indium gallium oxide (amorphous, 1 In per 5 Ga), Ga atom (bonded to 4 O; 3.47 Å from the defect) at an O vacancy (charge +2; the missing O was bonded to 3 Ga; nearest metals Ga at 1.9 Å, Ga at 1.9 Å, Ga at 2.0 Å, Ga at 3.5 Å and Ga at 3.6 Å); r2SCAN (remark: not checked against measurements; a learned potential made the glass; without the cell's charged background, about 0.2 eV higher per unit of positive charge; with the core hole its sign may differ); initial-state ΔBE(Ga 1s) vs. the Ga mean in the defect-free film 0.14 eV; initial-state Ga 1s core-level binding energy shift relative to the same atom in the defect-free structure 0.45 eV
amorphous In-Ga-Zn-O (In:Ga:Zn = 1:4:1), Ga atom (bonded to 5 O; 3.87 Å from the defect) at an O vacancy holding two H (charge 0; as two H on metals; the missing O was bonded to 1 In, 1 Ga and 2 Zn; nearest metals Zn at 1.9 Å, Zn at 2.0 Å, In at 2.2 Å, Ga at 2.3 Å and Ga at 3.6 Å); r2SCAN (remark: not checked against measurements; a learned potential made the glass; includes a lasting rearrangement of the glass; with the core hole its sign may differ); initial-state ΔBE(Ga 1s) vs. the Ga mean in the defect-free film 0.10 eV; initial-state Ga 1s core-level binding energy shift relative to the same atom in the defect-free structure 0.24 eV
gallium zinc oxide (amorphous, 2 Ga per 1 Zn), Ga atom (bonded to 4 O; 3.62 Å from the defect) at an O vacancy (charge +2; the missing O was bonded to 2 Ga and 1 Zn; nearest metals Zn at 1.7 Å, Ga at 2.2 Å, Ga at 2.6 Å, Ga at 3.1 Å and Zn at 3.1 Å); r2SCAN (remark: not checked against measurements; a learned potential made the glass; includes a lasting rearrangement of the glass; without the cell's charged background, about 0.2 eV higher per unit of positive charge; with the core hole its sign may differ); initial-state ΔBE(Ga 1s) vs. the Ga mean in the defect-free film -0.16 eV; initial-state Ga 1s core-level binding energy shift relative to the same atom in the defect-free structure -0.06 eV
amorphous Ga-Zn oxide (Ga:Zn = 5:1), Ga atom (bonded to 5 O; 3.23 Å from the defect) at interstitial H (charge -1; as a hydroxyl; nearest metals Ga at 2.4 Å, Ga at 2.5 Å, Ga at 2.9 Å, Ga at 3.0 Å and Ga at 3.2 Å); r2SCAN (remark: not checked against measurements; a learned potential made the glass; metals trap two of the electrons; includes a lasting rearrangement of the glass; without the cell's charged background, about 0.2 eV higher per unit of positive charge; with the core hole its sign may differ); initial-state ΔBE(Ga 1s) vs. the Ga mean in the defect-free film -0.15 eV; initial-state Ga 1s core-level binding energy shift relative to the same atom in the defect-free structure -0.24 eV